HSE06 on r2SCAN geometries gives an O atom (neighbours In at 2.05 Å (which has 4 O), In at 2.10 Å (5 O), In at 2.14 Å (3 O); 2.82 Å from the defect) at an O vacancy holding one H (charge 0; as H on metal; the missing O was bonded to 2 In and 1 Ga; nearest metals Ga at 1.8 Å, In at 2.3 Å, Zn at 2.9 Å, In at 3.0 Å and Ga at 3.1 Å) in underdense amorphous InGaZnO4 of density 4.75 g/cm³ (remark: not checked against measurements; a learned potential made the glass; this form is never the stable one in HSE06) a ¹⁷O a_iso of -115 MHz, a ¹⁷O HFC tensor principal value of least magnitude of -100 MHz, an intermediate-magnitude principal value of the ¹⁷O hyperfine tensor of -101 MHz and a principal ¹⁷O hyperfine coupling constant of largest magnitude of -142 MHz.
LAK on r2SCAN geometries gives an O atom (neighbours Ga at 1.98 Å (which has 4 O), Zn at 2.03 Å (4 O), Zn at 2.09 Å (4 O), Zn at 2.09 Å (4 O); 2.44 Å from the defect) at an O vacancy holding two H (charge +1; as H2; the missing O was bonded to 2 Ga and 2 Zn; nearest metals Ga at 2.2 Å, Ga at 2.3 Å, Zn at 2.3 Å, Zn at 2.4 Å and Zn at 3.4 Å) in amorphous Ga-Zn-O with Ga:Zn = 2:1 (remark: not checked against measurements; a learned potential made the glass; this form is never the stable one in HSE06) a ¹⁷O a_iso of -58.5 MHz, a ¹⁷O HFC tensor principal value of least magnitude of -49.9 MHz, an intermediate-magnitude principal value of the ¹⁷O hyperfine tensor of -50.0 MHz and a principal ¹⁷O hyperfine coupling constant of largest magnitude of -75.7 MHz.